{"compound": "low-density amorphous InGaZnO4 (5.53 g/cm³)", "system": "O atom (bonded to 1 In, 1 Ga and 2 Zn; 3.00 Å from the defect) at interstitial H (charge -1; as H on metal; nearest metals Ga at 1.5 Å, Ga at 2.5 Å, Ga at 2.6 Å, Zn at 3.2 Å and Ga at 3.4 Å)", "method": "LAK on r2SCAN geometries", "remark": "such values missed their lab check; a learned potential made the glass; usually not the lowest form at this charge; includes a lasting rearrangement of the glass", "¹⁷O NMR quadrupolar coupling parameter C_Q [MHz]": -2.61}
{"compound": "non-crystalline In–Ga–Zn oxide with [In]:[Ga]:[Zn] = 2:1:2", "system": "O atom (bonded to 1 In and 3 Zn; 3.50 Å from the defect) at an O vacancy holding two H (charge 0; as two H on metals; the missing O was bonded to 1 In, 1 Ga and 2 Zn; nearest metals Zn at 2.0 Å, Zn at 2.0 Å, Ga at 2.5 Å, In at 2.8 Å and Zn at 3.1 Å)", "method": "DFT-r2SCAN", "remark": "such values missed their lab check; a learned potential made the glass; includes a lasting rearrangement of the glass", "¹⁷O NMR quadrupolar coupling parameter C_Q [MHz]": 1.63, "asymmetry parameter of the nuclear quadrupole interaction": 0.85}
{"compound": "amorphous InZnO_x (In/Zn = 1/2)", "system": "O atom (neighbours Zn at 1.89 Å (which has 4 O), Zn at 1.89 Å (4 O), In at 2.03 Å (5 O); 2.69 Å from the defect) at an O vacancy holding one H (charge +1; as H on metal; the missing O was bonded to 1 In and 3 Zn; nearest metals Zn at 1.6 Å, Zn at 2.3 Å, In at 2.3 Å, Zn at 2.9 Å and Zn at 3.6 Å)", "method": "DFT-r2SCAN", "remark": "such values missed their lab check; a learned potential made the glass; includes a lasting rearrangement of the glass", "¹⁷O NMR quadrupolar coupling parameter C_Q [MHz]": 5.40, "asymmetry parameter of the nuclear quadrupole interaction": 0.24}
{"compound": "amorphous InGaO_x (In/Ga = 1/1)", "system": "O atom (bonded to 3 In and 1 Ga; 3.00 Å from the defect) at an O vacancy (charge 0; the missing O was bonded to 1 In and 2 Ga; nearest metals Ga at 1.6 Å, In at 1.6 Å, Ga at 2.7 Å, Ga at 3.0 Å and In at 3.2 Å)", "method": "LAK on r2SCAN geometries", "remark": "such values missed their lab check; a learned potential made the glass", "¹⁷O NMR quadrupolar coupling parameter C_Q [MHz]": -2.47}
{"compound": "amorphous InZnO_x (In/Zn = 1/3)", "system": "O atom (bonded to 1 In and 3 Zn; 3.37 Å from the defect) at interstitial H (charge +1; as a hydroxyl; nearest metals Zn at 2.4 Å, Zn at 2.5 Å, Zn at 2.5 Å, Zn at 2.5 Å and In at 2.6 Å)", "method": "DFT-r2SCAN", "remark": "such values missed their lab check; a learned potential made the glass", "¹⁷O NMR quadrupolar coupling parameter C_Q [MHz]": 3.58, "asymmetry parameter of the nuclear quadrupole interaction": 0.32}
{"compound": "Ga2O3 in the amorphous phase", "system": "O atom (bonded to 3 Ga; 2.69 Å from the defect) at an O vacancy holding two H (charge +2; as one H on metal and a hydroxyl; the missing O was bonded to 3 Ga; nearest metals Ga at 1.8 Å, Ga at 1.9 Å, Ga at 2.2 Å, Ga at 2.8 Å and Ga at 2.9 Å)", "method": "DFT-r2SCAN", "remark": "such values missed their lab check; a learned potential made the glass", "¹⁷O NMR quadrupolar coupling parameter C_Q [MHz]": 5.63, "asymmetry parameter of the nuclear quadrupole interaction": 0.20}
{"compound": "amorphous GaZnO_x (Ga/Zn = 1/5)", "system": "O atom (bonded to 1 Ga and 3 Zn at 1.92 to 2.08 Å), quenched structure 1, no defects", "method": "r2SCAN with semicore states", "remark": "such values missed their lab check; a learned potential made the glass", "¹⁷O NMR quadrupolar coupling parameter C_Q [MHz]": 2.07}
{"compound": "non-crystalline In–Ga–Zn oxide with [In]:[Ga]:[Zn] = 10:1:1", "system": "O atom (bonded to 3 In; 3.34 Å from the defect) at an O vacancy holding one H (charge +1; as H on metal; the missing O was bonded to 4 In; nearest metals In at 2.0 Å, In at 2.3 Å, In at 2.6 Å, In at 2.7 Å and Ga at 3.4 Å)", "method": "LAK on r2SCAN geometries", "remark": "such values missed their lab check; a learned potential made the glass", "¹⁷O NMR quadrupolar coupling parameter C_Q [MHz]": 4.47}